{"formula": "Ga-site Sn with added H close to the a-Al2O3/a-InGaZnO4 interface", "case": "in the amorphous InGaZnO4, 0.6 Å away from interface 1", "xc": "HISS", "remark": "one site in one model; a metastable level in HSE06; includes a wider rearrangement of the stack; the same calculation in HSE06 missed its lab check", "transition level above valence band of amorphous InGaZnO4 (+1/0) [eV]": 2.16}
{"formula": "V_O–N complex (2 N in place of 2 O next to the vacancy) near the a-SiO2/a-InGaZnO4 interface in model 2", "case": "in the amorphous InGaZnO4, 0.5 Å away from interface 1", "xc": "HSE", "remark": "one site in one model; a metastable level; the glass itself may hold the carrier; this method missed its lab check", "transition level above valence band of amorphous InGaZnO4 (+2/+1) [eV]": 0.77}
{"formula": "an O vacancy with added 2 H near the interface of amorphous HfO2 on amorphous InGaZnO4", "case": "2.4 Å into the amorphous InGaZnO4 from interface 1", "xc": "TASK", "remark": "one site in one model; one charge is only metastable; the glass itself may hold the carrier; includes a wider rearrangement of the stack; the same calculation in HSE06 missed its lab check", "transition level above valence band of amorphous InGaZnO4 (+2/+1) [eV]": 2.48}